Calculated properties

a-Ta₂O₅ surface (4.7 OH·nm⁻²) in the final state of MoCl₅ → MoCl₄* + Cl* (whose relaxed geometry includes transfer of one O from the surface to Mo), H2 adsorbed, 1.27 nm² cell
functional: r²SCAN+rVV10
remark: one patch of a glass that a learned potential made; the precursor's own reaction is doubtful; the slab has a lower form
change in the cell's dipole moment on adsorption (positive if its positive end points outward): 0.03 e Å